First-principles data

LiIO3 in P63 by at 1064 nm, r2SCAN carried to HSE06's gap by Miller's rule -> largest d for like polarisations at 1064 nm 7.58 pm/V, powder's d at 1064 nm 6.30 pm/V, phase-matched d²/n³ at 1064 nm 1.633 pm²/V², phase-matched effective d at 1064 nm in the best direction 3.17 pm/V
orthorhombic ZnInPO4 in Pna21 by r2SCAN+rVV10 -> magnetic moment 0.0 μB/atom
Li2SiF6 in P321 by r2SCAN meta-GGA -> formation energy -3.4 eV/atom [experiment: formation enthalpy = -704.4 kcal/mol (298 K)]
Cs2KRhF6 in Fm-3m by r2SCAN+rVV10 -> formation energy -2.7 eV/atom
Sr4NiPt in R-3m by DFT (PBEsol) -> formation energy -0.2 eV/atom
orthorhombic Pb3Br2Cl4 in P212121, window: 120 400 by r2SCAN+rVV10 -> strongest Raman line between 120 and 400 cm⁻¹ 155 cm⁻¹, scattering efficiency of the strongest Raman line between 120 and 400 cm⁻¹ 268.3 10⁻⁹ per cm and steradian, scattering efficiency of all the Raman lines between 120 and 400 cm⁻¹, longitudinal ones aside 846.1 10⁻⁹ per cm and steradian, share of the strongest Raman line between 120 and 400 cm⁻¹ in the spectrum's area 17 %, highest vibration at Γ, without the longitudinal shift 210 cm⁻¹
tetragonal In2Ge3O2 in P-421m by r2SCAN meta-GGA -> density 5.42 g/cm³, energy above competing phases 23 meV/atom, cohesive energy 4.02 eV/atom
ThSbTe2 in Cmcm by DFT (PBEsol) -> magnetic moment 0.0 μB/atom
cubic perovskite potassium magnesium chloride by the Bethe-Salpeter equation (on r2SCAN's bands) -> total oscillator strength of the first bright exciton 5.95 per nm³, height of the lowest singlet exciton above the lowest triplet 223.0 meV, best-polarised oscillator strength of the first bright exciton 6.0 per nm³, binding energy of the lowest singlet exciton by the Bethe-Salpeter equation 0.832 eV, height of the first bright exciton above the lowest singlet 0.000 meV
WMoO6 in R3 by derived from perturbation theory for the dielectric response (r2SCAN) -> largest principal refractive index 2.41, largest principal Born charge of W 8.71 e
tetragonal ThPd2 in I4/mmm by anisotropic Eliashberg theory in PBEsol -> superconducting temperature by anisotropic Eliashberg theory 0.0 K
tetragonal Ra7BaPt in I4mm by isotropic Eliashberg theory in PBEsol -> superconducting temperature by isotropic Eliashberg theory 0.0 K
orthorhombic BaAg2Se2 in Pnma by r2SCAN+rVV10 -> formation energy -1.0 eV/atom
hexagonal Zr2Mo3Al in P63/mmc by r2SCAN meta-GGA -> density 7.69 g/cm³, energy above competing phases -10 meV/atom, cohesive energy 5.58 eV/atom, states at Fermi level 0.79 per eV per atom
orthorhombic ScNiSi in Pnma by r2SCAN meta-GGA -> magnetic moment 0.0 μB/atom
mercury indium sulfide thiospinel by r2SCAN+rVV10 -> magnetic moment 0.0 μB/atom